Calculated properties

InSbSnTe4, ultrathin sheet by MS2 (remark: doubtful) => ionization potential (IP) 4.72 eV